PBE predicts that a (001)-oriented Fe2Pt3Ni surface (No. 10) (13.2 Å film) has a WF of 5.11 eV.
PBEsol gives a (010)-oriented film of Li2Ga (about 9 Å thick, with Zn for the outermost Li) a WF of 4.24 eV.
RPBE gives a (0001)-oriented film of Ir2Ni (about 13 Å thick ({111} on the underlying cubic axes), with Pd for the outermost Ir) a WF of 4.88 eV.
PBE gives a (100)-oriented NbAs surface (No. 109) (3.4 Å film) a WF of 4.91 eV.
PBE gives a (100)-oriented GaBi surface (No. 129) (9.3 Å film) a WF of 4.03 eV.
r2SCAN predicts that a (100)-oriented HfW surface (No. 65) (6.7 Å film) has a WF of 3.61 eV.
PBE+D3(BJ) predicts that a two-dimensional structure of TbLaTe6 (No. 38) (2 layers) (remark: not the ground state; doubtful) has a WF of 4.81 eV.
LDA predicts that the (100) surface of TiTaAl4 (P2/m) (12.1 Å film) has a WF of 4.33 eV.
Measurements on SiC (hexagonal, P63mc) find a work function of 4.4 eV (300 K). HSE06 predicts that a (11-20)-oriented SiC surface (No. 166) (4.6 Å film) has a WF of 4.30 eV.
PBE gives a (11-20)-oriented TiAs surface (No. 194) (7.2 Å film) a WF of 4.37 eV.
PBEsol predicts that a (010)-oriented TiPdSi2 surface (No. 26) (14.3 Å film) has a WF of 4.72 eV.
PBEsol gives a (010)-oriented W2GeSi3 surface (No. 38) (11.5 Å film) a WF of 4.45 eV.
PBEsol predicts that a (100)-oriented MnVP2 surface (No. 31) (9.2 Å film) (remark: doubtful) has a WF of 4.56 eV.
LDA gives a (100)-oriented Ag2Ti2SiGe surface (No. 31) (5.7 Å film) a WF of 4.62 eV.
revPBE gives a (001)-oriented B20 RuGe surface (7.2 Å film) a WF of 4.38 eV.
PBE predicts that a (010) film of Pt2GeSi (about 12 Å thick (on the ordered crystal's own axes), with Pd for the outermost Ge) has a WF of 4.76 eV.
LDA predicts that a (110)-oriented CrMnTe2 surface (No. 123) (11.5 Å film) has a WF of 4.44 eV.
LDA predicts that the (110) surface of La2CuSi (P4/mmm) (10.3 Å film) has a WF of 3.33 eV.
PW91 predicts that a Bi-for-Nb substitution in a sheet of NbSSe (25% Bi) (remark: doubtful) has a WF of 5.73 eV.
rev-vdW-DF2 predicts that a Pb-for-In substitution in a sheet of InGaSe3 (14.3% Pb) (remark: doubtful) has a WF of 5.83 eV.
r2SCAN predicts that a (100)-oriented MgAg3 surface (No. 139) (4.1 Å film) has a WF of 4.08 eV.
LDA predicts that the (001) surface of Co2GeSi (P21) (13.4 Å film) has a WF of 4.81 eV.
r2SCAN+D3(BJ) predicts that a (11-20)-oriented ScGa3C3 surface (No. 187) (5.1 Å film) has a WF of 3.88 eV.
PBE+D3(BJ) gives a two-dimensional structure of BiInTe3 (No. 12) (1 layer) a WF of 5.34 eV.